GGA-PBE predicts that ordered LuAl₀.₅Ga₀.₅O₃ [No. 8] (remark: doubtful) has a reciprocal of the direction-averaged inverse hole effective mass of 1.290 m0.
GGA-PBE gives As substituting for Te (next to 3 Cd and 1 Zn) in CdZnTe2 [P3m1] (5.56% As) a length of lattice vector a of 4.465 Å, a lattice parameter c of 7.429 Å, a mean dopant-site bond length (CN = 4) of 2.565 Å and a relative change in mean atomic volume of -1.438 %.
HSE06@PBE gives the (110) zincblende gallium(III) arsenide surface [No. 216] (thickness t = 14.2 Å) a computed E_gap of 1.35 eV. As measured, bulk GaAs (cubic, F-43m) has a band gap of 1.4 eV (298 K).
r2SCAN meta-GGA predicts that ordered NaZn₀.₂₅Hg₀.₇₅As [No. 121] has a volume of 23.0 Å³ per atom.
r2SCAN meta-GGA gives HfGe₃Si₄O₁₆ [No. 1] an electron effective mass of 0.61 m0.
GGA-PBE predicts that neutral antisite Hf on the Fe sublattice in C15 HfFe₂ [No. 227] (supercell size: 24 atoms) has a N(E) within ~0.4 eV of EF of 0.840 states/eV per atom, a spin polarization around the Fermi energy of -5.74 %, a total magnetization of the cell of 22.17 μB and a maximum site-projected spin moment of 1.865 μB.
PET-OMat-S (machine-learned potential) predicts that AlInP2 [P-4m2] has an elastic Debye temperature θD of 374.6 K.
r2SCAN+D3(BJ)-ATM gives thorium osmium boride (ThOs₂B₂) [No. 70] a N(E) within ~0.4 eV of EF of 0.307 states/eV per atom.